Simulation summary

HSE06 hybrid DFT gives InBiPb2S5 (Cmc21, orthorhombic) a V/N of 25.7 Å3/atom.